First-principles data

Crystal  Space group  Case  lab value  Functional  Result
ordered Mg₀.₅Zn₀.₅Se  P6₃mc, no. 186  -  -  GGA-PBEsol  directionally averaged hole effective mass (harmonic mean) 0.328 mₑ; arithmetic mean of the Voigt and Reuss shear moduli 19.91 GPa; aggregate Young's modulus Y (VRH) 53.33 GPa; elastic tensor component C11 83.87 GPa; elastic tensor component C12 43.43 GPa
TiSiC2  P3m1  +2% uniaxial strain along [1-100], other dimensions held  -  r²SCAN  strain-induced change in total energy 4.904 meV atom⁻¹; uniaxial stress (tension positive) 6.821 GPa
ordered Ge₀.₇₅Si₀.₂₅  P-4m2, no. 115  +1.5% uniaxial strain parallel to [001]  -  MS2  volume 22.2 Å^3/atom
CrB-type CaSi  Cmcm  at 4 GPa  -  GGA-PBEsol  longest center-to-vertex distance in the Ca coordination polyhedron 3.798 Å; change in cell volume -6.026 %
ScAlN2  P4/mmm  -  -  LDA  calculated energy band gap 0.52 eV
Al₂NP  R3m, no. 160  -2.4% equibiaxial strain in (0001)  -  vdW-DF-C09  strain-induced change in total energy 11.58 meV atom⁻¹; average of the two in-plane principal stresses (tension taken as positive) -5.415 GPa
Al₃Ag  P4/mmm, no. 123  -  -  PET-OMAD-S (machine-learned potential)  elastic tensor component C44 30.23 GPa; VRH Poisson's ratio 0.329; aggregate compressional wave velocity VP 5.304 km/s; aggregate shear-wave velocity VS 2.678 km/s; θD^el 353.7 K
RbN3  P4/mmm  -1.5% biaxial strain in the (100) plane  unstrained RbN3 (tetragonal, I4/mcm): density 2.79 g/cm³ (298 K)  r²SCAN  unit-cell parameter c 5.489 Å; ρ 2.771 g/cm³; mean NN distance 1.653 Å; shortest bond length from N to its first coordination sphere 1.182 Å; longest center-to-vertex distance in the N coordination polyhedron 1.182 Å; strain along the (100) plane normal 1.045 %